Calculated properties

An O atom (bonded to 4 In at 2.10 to 2.48 Å) in a-InGaZnO4 cooled at a rate of 270 × 10¹² K/s (defect-free, quenched sample 8) was studied in DFT (r2SCAN) (remark: such values missed their lab check; a learned potential made the glass), where its ¹⁷O QCC (C_Q) equals -1.54 MHz and its quadrupolar asymmetry parameter ηQ equals 0.43.